Formula  Case  Functional  Result
cubic zinc-blende Al0.75Sc0.25N with 2.08% of the cations substituted by Zn and 2.08% by Zr  stress-free, one quasi-random Al34Sc12ZrZnN48 cell  r2SCAN+rVV10  CN_eff(Zr) 4.0; average length of bonds to Zr 2.059 angstrom; CN_eff(N) 3.8; average length of bonds to N 1.940 angstrom
ferroelectric orthorhombic (Pca2_1) ZrO2 with 1.56% uncompensated oxygen vacancies (per O site)  clamped to the polar phase's (001) plane at 0% biaxial strain, in its own lowest orientation, Zr32O63 cell  r2SCAN+rVV10  CN_eff(Zr) 6.6; average length of bonds to Zr 2.145 angstrom; CN_eff(O) 3.4; average length of bonds to O 2.144 angstrom